Computed values

rock-salt TaC; r2SCAN meta-GGA; average DOS within approximately ±0.2 eV of the Fermi level: 0.304 states/eV per atom; average Fermi velocity: 9.945 10⁵ m/s